Calculated properties

| formula | space group | method | bulk modulus K [GPa] |
|---|---|---|---|
| SnMgLi2Se3S | Pc | SevenNet-0 (machine-learned potential) | 29 |